DFT results

formula  case  theory  remark  result
Cu2O(100) with 5.6 bridging OH per nm² (a model of copper's native oxide)  reaction Ru(EtCp)2 → C14H17Ru* + H* (by C-H scission; Ru(EtCp)2 = bis(ethylcyclopentadienyl)ruthenium) at a full inhibitor layer of acetic acid (bound by AcOH + OH* → C2H3O2* + H2O; 5.6 per nm²), 1.43 nm² cell, gas at 10 Pa  transition-state theory on r²SCAN+rVV10  not checked against measurements; a higher saddle may lie on the way; other bonds change too; with estimated vibrations  Arrhenius activation energy at 250 °C, relative to the adsorbed state 2.60 eV; log10 of the prefactor of the reaction from the adsorbed state in s⁻¹ at 250 °C 14.0; decadic logarithm of the rate coefficient in s⁻¹ for reaction out of the adsorbed state at 250 °C -11.0; log10 of the rate constant of the reverse reaction in s⁻¹ at 250 °C 6.5; log10 of forward reaction events per site per second at 250 °C, disregarding the reverse reaction -20.1
removal of one fluorine atom from an isolated NbOF molecule to leave NbO  -  r²SCAN-D4//ωB97X-D3(BJ)  not checked against measurements  dissociation energy at 0 K 5.85 eV
hydroxylated monoclinic HfO₂(-111) surface with terminal and bridging OH densities of 2.3 and 2.3 nm⁻², respectively  reaction O-H* + Si(nPr)(OMe)3 → O-Si(nPr)(OMe)2* + MeOH (first ligand exchange), 1.31 nm² cell  RPBE//r²SCAN+rVV10  r2SCAN+rVV10 missed its lab check on barriers; a lower path may exist  energy barrier measured from the adsorbed state 0.73 eV; transition-state energy relative to the separated reactants 1.27 eV; energy barrier of the reverse surface reaction, from adsorbed products 1.29 eV; maximum uphill energy along the full pathway through desorption, from any state to any later one 1.27 eV
gaseous SiCpH2  name: (cyclopentadienyl)dihydridosilicon  ωB97M-V//ωB97X-D3(BJ)  not checked against measurements  VIE 7.54 eV; first adiabatic ionization energy 5.99 eV; VEA 0.94 eV; EA_ad (rearranged anion structure) 1.68 eV; vertical detachment energy of the rearranged negative ion 2.39 eV
C15 LuRh₂  r2SCAN structure  LAK  -  ρλ at constant λ 14.9 ×10⁻¹⁶ Ω m²
reaction SiC* → C* + Si* on Co/Si-terminated CoSi(100)  -  harmonic transition-state theory on rev-vdW-DF2  this method missed its lab check on barriers  log10(k_1/s⁻¹), forward step, T = 200 °C 2.6; log10(k_1/s⁻¹), forward step, T = 300 °C 4.4; log10(k_1/s⁻¹), forward step, T = 400 °C 5.6
α-aluminium oxide  F_O-V_Al, charge -1, spin 1/2, about C1 symmetry, nucleus: Al with 6 O at 1.83 to 1.99 Å, 1.93 Å from the atom with the most spin  HSE06 hybrid DFT  -  aluminum-27 nuclear quadrupole coupling eQV_zz/h 3.12 MHz; asymmetry parameter of the electric-field-gradient (EFG) tensor 0.50; net unpaired spin inside the atomic Voronoi polyhedron -0.006 electrons; net s-electron spin within the atom's projector augmented-wave sphere -0.003 electrons; PAW-sphere p spin population of the atom -0.004 electrons; N_d↑ − N_d↓ in the atom's PAW sphere -0.001 electrons
bare W(110)  reaction [C5H14NSi]* + SiH2I2 → I* + [C5H14NSi]SiH2I* at a full inhibitor layer of (dimethylamino)trimethylsilane (bound by SiMe3(NMe2) → SiC5H14N* + ½ H2; 2.0 per nm²), 1.48 nm² cell, gas at 10 Pa  transition-state theory on optB88-vdW//r²SCAN+rVV10  not checked against measurements; with estimated vibrations  Arrhenius activation energy at 400 °C, relative to the adsorbed state 0.74 eV; decadic logarithm of the rate coefficient in s⁻¹ for reaction out of the adsorbed state at 400 °C 7.3; base-10 logarithm of the reactive sticking coefficient, 400 °C -6.4